DFT results

Q: What does HSE06 give for orthorhombic AsSbSiZn (I2_12_12_1) (remark: doubtful: it includes the strain energy of another functional's geometry)?
A: The mixing enthalpy with respect to I-42d ZnSiAs2 and I-42d ZnSiSb2 is 33.96 meV per atom.

Q: What does PET-OMat-S (machine-learned potential) give for hexagonal Cu3Ge2SiTi3 (P-62m)?
A: The lowest Γ-point phonon frequency excluding acoustic modes (imaginary reported as negative) is 117.6 1/cm.

Q: What does vdW-DF3-opt2 give for rhombohedral GePTe3 (R-3) ((0001) in-plane biaxial strain of -3%)?
A: The V/N is 27.6 Å^3/atom.

Task: estimate the PBEsol+DMFT result for rhombohedral LiO6RuSb2 (R3) (using the LiRuBi2O6 cell parameters).
Answer: max. long-lived d moment (PM state) 0.573 μB, instantaneous d-shell moment (maximum over sites) 1.570 μB and quasiparticle mass renormalisation 1.470